## CTi (Fm-3m, No. 225), Cr(i) migration
r2SCAN meta-GGA results
QB(Cr, TS) from Bader charge analysis: 0.84 e
local magnetic moment on Cr in the transition state: 0 Bohr magnetons
V_rel (saddle point): 19.0 Å³
minimum Cr-C distance at the transition state: 1.80 angstrom
minimum Cr-Ti distance at the transition state: 1.95 angstrom

## Ta (P42/mnm, No. 136), Cr(i) migration
r2SCAN meta-GGA results
QB(Cr, TS) from Bader charge analysis: -0.70 e
local magnetic moment on Cr in the transition state: 0 Bohr magnetons
V_rel (saddle point): 16.4 Å³
minimum Cr-Ta distance at the transition state: 2.11 angstrom